First-principles data

We ran LDA on the RP-type layered perovskite Ca$_{4}$Hf$_{3}$O$_{10}$ (stress-free) (remark: not checked against measurements; the Ruddlesden-Popper cell can't hold tilts that may lower it) and found that its energy relative to 3 perovskite CaHfO3 + 1 rock-salt CaO is 328.0 meV per formula unit.